{"formula": "AcF4Fr", "sg": "P4/mmm, no. 123", "xc": "r2SCAN meta-GGA", "second-order elastic constant C11 [GPa]": 99.7, "second-order elastic constant C12 [GPa]": 29.4, "second-order elastic constant C13 [GPa]": 28.6, "second-order elastic constant C33 [GPa]": 82.1, "second-order elastic constant C44 [GPa]": 17.7, "second-order elastic constant C66 [GPa]": 18.9}
{"formula": "palladium silicide (Pd2Si)", "sg": "R-3m, no. 166", "xc": "r2SCAN meta-GGA", "second-order elastic constant C11 [GPa]": 267, "second-order elastic constant C12 [GPa]": 160, "second-order elastic constant C13 [GPa]": 133, "second-order elastic constant C33 [GPa]": 154, "second-order elastic constant C44 [GPa]": 80.4, "second-order elastic constant C14 [GPa]": 4.2}